{"formula": "Sr3Pd", "sg": "Cmcm", "case": "Ca substituting for Sr (14-fold site), 1 in 18", "xc": "PET-OMAD-S (machine-learned potential)", "ΔE_sub [eV]": -0.03}
{"formula": "La2BiTe", "sg": "R-3m", "case": "(11-20) surface, 4.6 Å film", "xc": "r²SCAN", "surface energy [J m⁻²]": 0.79}